Computed values

## an extra Y atom in organosilicate glass (SiCOH) with CH2 as a quarter of its bridges, charge +2, Fermi level at mid-gap, mean over cells' lowest sites
r²SCAN results
remark: not checked against measurements; the glass is a bond-switching model
dissolution energy relative to bulk Y: 1.19 eV
solution energy referenced to the isolated Y atom: -2.93 eV

## MgO (space group Fm-3m), B on Mg's site next to Na on Mg's site, charge +1, spin 1/2, about C1 symmetry, nucleus: Mg with 6 O at 2.02 to 2.15 Å, 2.02 Å from the atom with the most spin
DD-PBE0 on HSE06 geometries results
remark: the sign means little, as η is near 1
e²qQ/h for ²⁵Mg: -2.39 MHz

## amorphous In-Ga oxide (In:Ga = 1:5), O atom (bonded to 2 In and 1 Ga; 3.21 Å from the defect) at interstitial H (charge +1; as a hydroxyl; nearest metals Ga at 2.5 Å, Ga at 2.6 Å, In at 2.8 Å, Ga at 2.8 Å and Ga at 2.8 Å)
r²SCAN results
remark: not checked against measurements; a learned potential made the glass; includes a lasting rearrangement of the glass; without the cell's charged background, about 0.2 eV higher per unit of positive charge; with the core hole its sign may differ
O 1s binding energy shift in the initial-state approximation, relative to the O mean in the pristine film: -0.54 eV
initial-state contribution to the O 1s binding energy shift, referenced to the same atom with no defect present: -0.26 eV

## hydroxylated (-111)-oriented monoclinic HfO2 surface with 2.3 × 10¹⁴ terminal and 2.3 × 10¹⁴ bridging OH per cm², band of the O-H stretch of hydrogen-bonded OH bonded to two Hf (the higher in wavenumber of 2 such; one mode per cell) at the reacting site after the step O-H* + Si2Cl6 → O-Si(SiCl3)Cl2* + HCl (SiCl3 = trichlorosilyl), cell area 1.3 nm²
GGA-PBEsol results
remark: the product may have lower forms
mean length of the bonds involved in the stretch: 1.001 angstrom

## cubic boron arsenide, iridium at the boron position (Ir_B), μ_i = μ_i(pure element) for every species
HSE06 results
remark: a hybrid suits this metal reservoir poorly; not checked against measurements
defect formation energy E^f for a mid-gap Fermi level: 2.86 eV
thermodynamically stable charge state at E_F = E_VBM + E_g/2: 0.00 e
formation energy (charge +2, Fermi level at VBM): 2.11 eV
formation energy (charge +1, Fermi level at VBM): 2.18 eV
formation energy (charge 0, Fermi level at VBM): 2.86 eV
formation energy (charge -1, Fermi level at VBM): 4.36 eV

## α-cristobalite SiO2(101) with 4.9 single silanols per nm², reaction Zn-O-H* + SiCl4 → Zn-O-SiCl3* + HCl (next cycle's ligand exchange; following O-H* + ZnMe2 → O-ZnMe* + CH4 and then O-ZnMe* + H2O → O-Zn(OH)* + CH4; the grafted Zn is bonded to one O and one OH of the surface), 1.63 nm² cell
RPBE//r2SCAN+rVV10 results
remark: r2SCAN+rVV10 missed its lab check on barriers; a higher saddle may lie on the way; other bonds change too
activation energy barrier relative to an intermediate state: 1.11 eV
transition state energy E_TS referenced to the non-interacting reactants: 0.53 eV
ΔE‡_rev (from an intermediate): 1.01 eV

## Ti2AlC (space group P63/mmc), Sb migration by the vacancy mechanism, on Al's site, paired with a vacancy of Al
RPBE on r2SCAN geometries results
remark: the same calculation in r2SCAN missed its lab check
Q at fixed vacancy concentration: 0.64 eV

## (100) LiF surface, ligand transfer F* + BCl3 → Cl* + BFCl2, which hands Cl to a top Li atom (originally bonded to 5 F), 1.18 nm² surface cell
ωB97M-V//r2SCAN+rVV10 results
remark: r2SCAN+rVV10 missed its lab check on barriers; a lower path may exist; a more strongly bound state lies off this path; the saddle may be that of another motion
effective activation energy E_a,eff (largest uphill climb from any state to a later one, desorption included): 0.54 eV

## gallium nitride (space group P6_3mc), Mn substituting for Ga at an extrinsic stacking fault (ESF) on (0001), in the q = -1 charge state
r²SCAN results
Q_Bader(Mn), site nearest the fault plane: 1.30 e
nearest-neighbour distance of Mn at the site closest to the fault plane: 2.055 angstrom
QTAIM charge of Mn at a site remote from the fault: 1.31 e
Mn nearest-neighbour distance far from the fault plane: 2.064 angstrom

## Sc-N bond breaking by H2O in the water-solvated Sc(OH)F(H2O)-NHSc(OH)2(H2O) cluster model of ScN, model with 3 extra explicit waters, bond hydrolysis in pure water
ωB97M-V/SMD//B3LYP-D4 results
remark: this method missed its lab check; the metal has fewer neighbors than in many solids, so may react far more easily than its film; the metal may hold too few waters; ωB97M-V's barriers on metals are below measured ones; forms with a further bridge, which can be much lower, were left out
Gibbs free energy barrier at 25 °C (largest rise from the reactants or any preceding minimum): 61.5 kJ mol⁻¹
per-bond log10 TST rate (rate in s⁻¹) in water alone at T = 25 °C: 2.0

## one N atom on free-standing monolayer 1H-MoS2 with two S vacancies, one in each face and as close as they can be, at the landing position
HSE06-D3(BJ) on r2SCAN+rVV10 geometries results
total m_spin: 1 Bohr magnetons
maximum magnitude of an atomic moment opposed to the main moment, PAW-sphere integrated: 0.13 Bohr magnetons
magnitude of the largest atomic moment in its PAW sphere: 0.54 Bohr magnetons
calculated E_LUMO − E_HOMO at Γ (79 sheet atoms per periodic cell): 0.97 eV

## beta-gallium oxide, aluminum–beryllium complex (Al_Ga–Be_Ga), charge 0, spin 1/2, on the Ga site with 4 O at a mean 1.84 Å and the Ga site with 6 O at a mean 2.00 Å, about C1 symmetry, nucleus: O with 1 Be at 1.60 Å and 2 Ga at 1.83 to 1.94 Å, 2.7 Å from the atom with the most spin, the higher in isotropic coupling's size of 2 such
DD-PBE0 on HSE06 geometries results
isotropic ¹⁷O hyperfine constant A_iso: -3.14 MHz
uniaxial hyperfine constant b of the oxygen-17 nucleus (A∥ = a + 2b): -3.84 MHz
¹⁷O quadrupolar coupling constant C_Q: 5.57 MHz
Voronoi spin population of the atom: 0.019 electrons

## the gas-phase protolysis Sn(CH3)3Cl + HCl → Sn(CH3)2Cl2 + CH4
ωB97M-V//ωB97X-D3(BJ) results
Δ_rH(298 K): -111.7 kJ mol⁻¹
reaction Gibbs energy Δ_rG at 100 °C and 1 bar: -109.4 kJ mol⁻¹
reaction Gibbs energy Δ_rG at 200 °C and 1 bar: -108.7 kJ mol⁻¹
reaction Gibbs energy Δ_rG at 300 °C and 1 bar: -107.8 kJ mol⁻¹
reaction Gibbs energy Δ_rG at 400 °C and 1 bar: -106.8 kJ mol⁻¹

## interstitial O near the SiO2/Si0.5Ge0.5(001) interface, with Si0.5Ge0.5 strained to match Si, 0.4 Å into the Si0.5Ge0.5 from interface 1, bonded to 1 Ge + 1 Si at charge 0, Fermi level at the VBM of Si0.5Ge0.5, against O2 molecules
HISS results
remark: one site in one model; includes a wider rearrangement of the stack; not checked against measurements
ΔE_f, charge state 0: -3.02 eV

## molybdenum monocarbide (space group P-6m2), Pd in solid solution, Δμ_i ≤ 0 and vacancy E_f ≥ 0 as the only bounds on the rich limits, no limits from other compounds
RPBE on r2SCAN geometries results
remark: not checked against measurements
activation energy for interstitial diffusion at equilibrium under Mo-rich conditions, referenced to the most stable site: 7.72 eV
activation energy for interstitial diffusion at equilibrium under C-rich conditions, referenced to the most stable site: 8.09 eV

## Si–N scission reaction between F⁻ and a water-solvated silicon nitride cluster (Si(OH)3-NHSiH3), associative attack at 1 molar etchant, with 2 more water molecules included explicitly
ωB97M-V/C-PCM//B3LYP-D4 results
remark: this method missed its lab check
ΔG_PC relative to isolated reactants (T = 25 °C): -11.1 kJ mol⁻¹